Cu3Ru5 [Im-3m, no. 229] by SevenNet-0 (machine-learned potential) -> V/N 13.3 Å3/atom